When CrCa$_{3}$N$_{3}$ (001) (Cmcm) (10.0 Å film) is calculated with r2SCAN meta-GGA (remark: doubtful: the cells may be in different spin or electronic states, so their differences needn't come from the stated change), the magnetization M is 0.00 Bohr magnetons per atom.
We ran HISS on ordered Hg$_{0.5}$Zn$_{0.5}$S$_{0.5}$Se$_{0.5}$ (110) (P222$_{1}$) (4.1 Å film) and found that its conduction band minimum below the vacuum level is 3.54 eV.